Simulation summary

* RuIr2O6 (110) [P4_2/mnm, no. 136], slab: large: r2SCAN r²SCAN adsorption energy of H2O -1.58 eV, r²SCAN adsorption energy of NH3 -2.26 eV, r2SCAN adsorption energy difference (H2O minus NH3) 0.69 eV
* FeCo3B2 [Fmm2], (131) surface, slab: large: r2SCAN r²SCAN adsorption energy of H2O -0.72 eV, r²SCAN adsorption energy of NH3 -1.11 eV, r2SCAN adsorption energy difference (H2O minus NH3) 0.39 eV
* La2Ag2Sn3 [Cmcm], (112) surface: r2SCAN r²SCAN adsorption energy of H2O -0.86 eV, r²SCAN adsorption energy of NH3 -0.98 eV, r2SCAN adsorption energy difference (H2O minus NH3) 0.13 eV
* W2Si [I4/mcm, no. 140], slab: large: r2SCAN r²SCAN adsorption energy of H2O -1.05 eV, r²SCAN adsorption energy of NH3 -1.56 eV, r2SCAN adsorption energy difference (H2O minus NH3) 0.51 eV
* IrPt12Ag13 (31-42) [R-3, no. 148], slab: large: r2SCAN r²SCAN adsorption energy of H2O -0.60 eV, r²SCAN adsorption energy of NH3 -1.26 eV, r2SCAN adsorption energy difference (H2O minus NH3) 0.66 eV
* Mo3OsPt2 [P21/m], (101) surface: r2SCAN r²SCAN adsorption energy of H2O -0.64 eV, r²SCAN adsorption energy of NH3 -1.17 eV, r2SCAN adsorption energy difference (H2O minus NH3) 0.53 eV
* CuPt3O4 [Cmmm], (201) surface, slab: large: r2SCAN r²SCAN adsorption energy of H2O -1.24 eV, r²SCAN adsorption energy of NH3 -2.02 eV, r2SCAN adsorption energy difference (H2O minus NH3) 0.78 eV
* NiPt4 (0001) [R-3m, no. 166], slab: large: r2SCAN r²SCAN adsorption energy of H2O -0.36 eV
* zeta-Cu10Sb3 (11-20): r2SCAN r²SCAN adsorption energy of H2O -0.52 eV, r²SCAN adsorption energy of NH3 -0.84 eV, r2SCAN adsorption energy difference (H2O minus NH3) 0.32 eV
* β-WB (111), slab: large: r2SCAN r²SCAN adsorption energy of H2O -0.82 eV, r2SCAN adsorption energy difference (H2O minus NH3) 0.49 eV
* Co7Ni (111) [Fm-3m, no. 225], slab: large: r2SCAN r²SCAN adsorption energy of H2O -0.44 eV, r²SCAN adsorption energy of NH3 -0.85 eV, r2SCAN adsorption energy difference (H2O minus NH3) 0.41 eV
* WMoC2 [P-6m2], (0001) surface, slab: large: r2SCAN r²SCAN adsorption energy of H2O -1.42 eV, r²SCAN adsorption energy of NH3 -1.88 eV, r2SCAN adsorption energy difference (H2O minus NH3) 0.45 eV
* W7ReSi4 (001) [P4mm, no. 99]: r2SCAN r²SCAN adsorption energy of H2O -0.52 eV
* Co3Ni (211) [Pm-3n, no. 223], slab: large: r2SCAN r²SCAN adsorption energy of H2O -0.72 eV, r²SCAN adsorption energy of NH3 -1.03 eV, r2SCAN adsorption energy difference (H2O minus NH3) 0.31 eV
* Co2SiP (210) [P2_1/c, no. 14], slab: large: r2SCAN r²SCAN adsorption energy of H2O -0.67 eV, r²SCAN adsorption energy of NH3 -1.32 eV, r2SCAN adsorption energy difference (H2O minus NH3) 0.65 eV
* AgCu4Pt3O8 (21-1) [P2/m, no. 10], slab: large: r2SCAN r²SCAN adsorption energy of H2O -1.35 eV, r²SCAN adsorption energy of NH3 -2.09 eV, r2SCAN adsorption energy difference (H2O minus NH3) 0.74 eV
* ReB2-type RuB2 (10-10) [P6_3/mmc, no. 194], slab: large: r2SCAN r²SCAN adsorption energy of H2O -0.70 eV, r²SCAN adsorption energy of NH3 -1.50 eV, r2SCAN adsorption energy difference (H2O minus NH3) 0.81 eV
* PdPt2Cu [Cmmm], slab: large: r2SCAN r²SCAN adsorption energy of H2O -0.43 eV, r²SCAN adsorption energy of NH3 -0.94 eV, r2SCAN adsorption energy difference (H2O minus NH3) 0.51 eV
* CuMoN2 (11-22) [P-6m2, no. 187], slab: large: r2SCAN r²SCAN adsorption energy of H2O -0.87 eV, r²SCAN adsorption energy of NH3 -1.28 eV, r2SCAN adsorption energy difference (H2O minus NH3) 0.41 eV
* Ni5Pt3O12 [R3c], (10-11) surface, slab: large: r2SCAN r²SCAN adsorption energy of H2O -1.53 eV, r²SCAN adsorption energy of NH3 -2.18 eV, r2SCAN adsorption energy difference (H2O minus NH3) 0.65 eV
* Co15IrPt56 (001) [Cm, no. 8], slab: large: r2SCAN r²SCAN adsorption energy of H2O -0.68 eV, r²SCAN adsorption energy of NH3 -1.51 eV, r2SCAN adsorption energy difference (H2O minus NH3) 0.83 eV
* IrPt (104) [P4/nmm, no. 129], slab: large: r2SCAN r²SCAN adsorption energy of H2O -0.57 eV, r²SCAN adsorption energy of NH3 -1.34 eV, r2SCAN adsorption energy difference (H2O minus NH3) 0.78 eV
* Ni12Pd4B [Im-3m], (111) surface, slab: large: r2SCAN r²SCAN adsorption energy of H2O -0.59 eV, r²SCAN adsorption energy of NH3 -1.24 eV, r2SCAN adsorption energy difference (H2O minus NH3) 0.65 eV
* Ni2Ir (101) [Immm, no. 71], slab: large: r2SCAN r²SCAN adsorption energy of H2O -0.44 eV, r²SCAN adsorption energy of NH3 -0.99 eV, r2SCAN adsorption energy difference (H2O minus NH3) 0.55 eV